DFT results

InMe3 adsorbed on Ru(0001), with a quarter layer of O in hcp hollows (2×2), coverage 0.99 per nm², intact
functional: r2SCAN+rVV10
remark: at best metastable, as a reacted form is lower in r2SCAN+rVV10
net Bader charge on the adsorbate: -0.01 e
work function change on adsorption: -0.41 eV